{"compound": "grain-boundary diffusion of C in the bcc Mo Σ13 (510)[001] symmetric tilt boundary", "method": "RPBE", "remark": "the same calculation in r2SCAN missed its lab check", "Em(C_i) along [001] [eV]": 1.41, "Em(C_i) along [15̄0] [eV]": 2.82}